Calculated properties

Q: What does harmonic transition-state theory on rev-vdW-DF2 give for the loss of one H atom from adsorbed CNH2 to the W(110) surface, leaving CNH* and H* (remark: this method missed its lab check on barriers)?
A: The log10(kf/s⁻¹) at 200 °C is 3.2, the log10(kf/s⁻¹) at 300 °C is 5.1, the log10(kf/s⁻¹) at 400 °C is 6.4 and the log10(k_rev/s⁻¹) at 300 °C, per site at unit coverages is -1.4.

Q: What does PBEsol (partly with r2SCAN force constants) + T-matrix and Boltzmann transport give for aluminum at an interstitial site (Al_i) in 4H-SiC in P63mc (4H polytype, +3 charge state, defect concentration 1×10²⁰ cm⁻³, free-carrier scattering neglected, directionally averaged) (remark: the same calculation in r2SCAN missed its lab check on dopants that give free carriers; the defect's scattering is probably a little low)?
A: The lattice thermal conductivity at 300 K with defect scattering from force-constant changes only (defect mass neglected) is 287 W/(m·K).

Task: estimate the r2SCAN+rVV10 result for SiHMe3 adsorbed on fluorinated monoclinic HfO2(-111), with 18.3 F per nm² (not dissociated, surface concentration 0.76E14 cm-2) (remark: the surface is metastable, as it has a lower form; a bond of the surface opens).
Answer: shortest interfacial H-Hf bond, adsorbate H to substrate Hf 2.15 Å, largest change in Si-H bond length on adsorption 0.052 Å and largest change in Si-C bond length on adsorption -0.016 Å

Q: What does transition-state theory on HSE06-D3(BJ)//r2SCAN+rVV10 give for methoxo(methyl)bis(methylcyclopentadienyl)hafnium adsorbed on a full inhibitor layer of acetic acid (bound by AcOH + OH* → C2H3O2* + H2O; 3.4 per nm²) on OH-terminated amorphous SiO2 (4.1 OH nm⁻²) (supercell area 1.45 nm², p_gas = 10 Pa) (remark: not checked against measurements; one patch of a glass that a learned potential made; the slab has a lower form; with estimated vibrations)?
A: The log10 of the equilibrium fractional coverage by the intact molecule at 250 °C, ignoring reactions is -7.0.

Q: What does transition-state theory on optB88-vdW//r2SCAN+rVV10 give for the reaction Mo(cht)(CO)3 → Mo(cht)(CO)2* + CO* (Mo(cht)(CO)3 = tricarbonyl(cycloheptatriene)molybdenum) at a full inhibitor layer of 3-hexyne (bound by hexyne → C6H9* + ½ H2; 3.3 per nm²) on bare Mo(110) (1.54 nm² cell, gas at 10 Pa) (remark: not checked against measurements; a spectator ligand has slipped on or left its metal; an unconfirmed saddle; with estimated vibrations)?
A: The kB T² d ln k/dT for the reaction from the adsorbed state at 250 °C is 2.24 eV, the log10(k/s⁻¹) from the adsorbed state at 250 °C is -11.9, the log10 of the rate constant of the reverse reaction in s⁻¹ at 250 °C is -6.3 and the log10 γ (γ = reaction probability per collision) at 250 °C is -23.1.

Q: What does LC-ωPBE-D3(BJ)/SMD//B3LYP-D4 with no outer waters give for the aqueous conversion of [TeO(OH)2(H2O)] (seesaw, singlet) to [TeO(OH)2] (trigonal pyramidal, singlet) (balanced by liquid water) (remark: not checked against measurements)?
A: The standard free energy change ΔG° at 25 °C is -8.9 kJ/mol.

Q: What does optB88-vdW//rev-vdW-DF2 give for CH2CC(O)CHCCC adsorbed on Ir(211) (remark: the same calculation in rev-vdW-DF2 missed its lab check)?
A: The formation energy relative to CH4(g), H2O(g) and H2(g) is 8.10 eV.

Task: estimate the PBE0-D3(BJ) result for gaseous [Sc(NMe2)3]2.
Answer: closest Sc-N separation between the central atom and its ligands 1.998 Å, longest scandium-nitrogen distance from centre to ligand 2.214 Å, partial charge on the central Sc from IAO population analysis 1.27 e, net atomic charge of the central scandium atom by Bader partitioning 1.97 e and separation of the two central atoms 3.194 Å

Q: What does harmonic transition-state theory on RPBE//rev-vdW-DF2 give for the reaction CH3NH2* → CH3* + NH2* on Si-terminated tetragonal MoSi2(112)?
A: The log10(kf/s⁻¹) at 200 °C is -4.5, the log10(kf/s⁻¹) at 300 °C is -1.4, the log10(kf/s⁻¹) at 400 °C is 0.7, the log10(k_rev/s⁻¹) at 300 °C, per site at unit coverages is -14.2 and the log10 of the reaction probability per gas-surface collision at 300 °C is -12.4.

Task: estimate the PBEsol ΔSCF on HSE06 geometries result for a Si atom (bonded to 4 O at 1.61 to 1.64 Å; 3.3 Å from the defect's centre; 3.0 Å into the amorphous SiO2 from the interface) at interstitial H (charge +1; 4.5 Å into the amorphous SiO2 from the interface) in a stack of SiO2 on Si0.75Ge0.25(001) pseudomorphic to Si (remark: atoms' shifts narrowly missed their lab check; one small model of the interface; the alloy is an ordered stand-in; the frozen core made Si's shifts 12% too large in test molecules).
Answer: Si 2p core-level shift relative to the same atom in the defect-free structure 0.59 eV, Si 2p chemical shift due to initial-state effects, relative to the same atom in the defect-free system 0.61 eV and contribution of final-state screening to the silicon 2p XPS shift compared with the same atom without the defect -0.02 eV

Task: estimate the PBE0-D3(BJ)//ωB97X-D3(BJ) result for the gas-phase dissociative electron attachment e⁻ + MoCl3(OEt) → MoCl3⁻ + OEt (remark: not checked against measurements; a structure keeps a stray imaginary mode).
Answer: thermochemical threshold at 0 K 0.79 eV

Task: estimate the HISS result for B on Si's site next to a vacancy of Si in diamond cubic Si in Fd-3m (net spin 0 μB at charge +1 and 1 μB at charge 0) (remark: such values missed their lab check).
Answer: spectral width of the emission at T = 0 K (h⁺ capture, initial q = 0) 0.09 eV

Q: What does rev-vdW-DF2 give for the reaction Al(CH3CH(CH2)CH3)(Me-amd)* → Al(Me-amd)* + CH3CH(CH2)CH3* on Al/Ni-terminated NiAl(110) (Me-amd: N,N'-dimethylacetamidinate) (remark: this method puts whole depositions too far uphill)?
A: The reaction energy relative to isolated adsorbed species, without coadsorbate interactions is 0.69 eV.

Q: What does harmonic transition-state theory on RPBE//rev-vdW-DF2 give for the reaction Mo((CH3)3CN)2(NH)* → Mo((CH3)3CN)2* + NH* on Mo/N-terminated β-Mo2N(001)?
A: The log10(kf/s⁻¹) at 200 °C is 1.5, the log10(kf/s⁻¹) at 300 °C is 3.5 and the log10(kf/s⁻¹) at 400 °C is 5.0.

Q: What does RPBE give for the vacancy left by removing one Ta atom from the Si/Ta-terminated (101) surface of CuAl2-type Ta2Si (unreconstructed surface, lowest-energy termination) (remark: the same calculation in r2SCAN missed its lab check on pure metals' adatoms; uses lower magnetic states in which it wasn't relaxed; this ideal face wouldn't be stable in equilibrium)?
A: The hopping barrier along [-1-11] is 2.40 eV.

Task: estimate the LAK on r2SCAN geometries result for an O atom (bonded to 1 Ga and 2 Zn; 3.07 Å from the defect) at an O vacancy holding two H (charge +2; as one H on metal and a hydroxyl; the missing O was bonded to 1 Ga and 3 Zn; nearest metals Ga at 1.8 Å, Zn at 2.1 Å, Zn at 2.3 Å, Zn at 2.8 Å and Zn at 3.3 Å) in amorphous In-Ga-Zn oxide (In:Ga:Zn = 1:3:6) (remark: such values missed their lab check; a learned potential made the glass; the structure isn't a minimum in HSE06).
Answer: ¹⁷O C_Q 3.77 MHz